Simulation summary

compound; space group; case; method; remark; result
triclinic Pb16HgZr15O48; P1; (101) slab; r2SCAN meta-GGA; perhaps lowered by a distortion; surface energy 0.85 J/m2
tetragonal YAgSn2; P4/mmm; -; r2SCAN meta-GGA; -; volume 23.5 Å³/atom
tetragonal IrIn3; P42/mnm; -; r2SCAN meta-GGA; -; energy of formation -0.27 eV/atom
triclinic NaBa8Cu3(AsO4)7(SO4); P1; -; r²SCAN+U; -; computed band gap 2.30 eV
Ti2Au2C; R-3m; (0001) surface; r2SCAN meta-GGA; -; surface energy 0.84 J/m2
Nd(NH2SO3)3·2H2O; P-1; -; r²SCAN+D4; -; "density 2.74 g/cm³; energy above competing phases 86 meV/atom"
KZn4P3; R-3m; -; r2SCAN meta-GGA; -; bulk modulus 57 GPa
orthorhombic BiIn15Mo8O48; Cmm2; -; HSE06 hybrid DFT; -; net moment 0.00 μB/atom